LaPtC2 in Amm2 / a learned potential, on a structure that the potential relaxed and DFT didn't / volume by a learned potential, on a structure that it relaxed and DFT didn't: 15.24 Å³ per atom / formation energy by a learned potential, on a structure that it relaxed and DFT didn't: -0.310 eV per atom / energy above rivals by a learned potential, on a structure that it relaxed and DFT didn't: 251 meV per atom